Calculated properties

When hexagonal GaAl2B3N3As3 (P-62m) is calculated with optB88-vdW (remark: doubtful: the cell and its end members may not have kept one structure), the energy of mixing from GaBNAs and AlBNAs in the P-6m2 structure is -3.973 meV/atom.